According to r²SCAN, tetragonal HfTiMnCo in P4mm, No. 99 has a per-atom electron population of the occupied Co(3d) states of 7.8 and a normalized first moment of the occupied Co 3d projected density of states about E_F of -2.22 eV.

According to r2SCAN+rVV10, trigonal TiW2Se2S4 in P3m1, No. 156 has a per-atom electron population of the occupied Ti(3d) states of 2.8, a normalized first moment of the occupied Ti 3d projected density of states about E_F of -2.55 eV, a per-atom electron population of the occupied W(5d) states of 4.9, a normalized first moment of the occupied W 5d projected density of states about E_F of -3.88 eV, a per-atom electron population of the occupied Se(4p) states of 4.4 and a normalized first moment of the occupied Se 4p projected density of states about E_F of -2.91 eV.

According to r²SCAN, monoclinic Ba3Au2Sn2 in C2/m, No. 12 has a per-atom electron population of the occupied Ba(5p) states of 6.0, a normalized first moment of the occupied Ba 5p projected density of states about E_F of -13.87 eV, a per-atom electron population of the occupied Au(5d) states of 9.8, a normalized first moment of the occupied Au 5d projected density of states about E_F of -4.29 eV, a per-atom electron population of the occupied Sn(5s) states of 1.7 and a normalized first moment of the occupied Sn 5s projected density of states about E_F of -6.83 eV.

At the r²SCAN level, SrAl2GeO6 in C2/c shows a per-atom electron population of the occupied O(2p) states of 5.2 and an oxygen 2p band centre (filled states only, valence band top at zero) of -2.02 eV.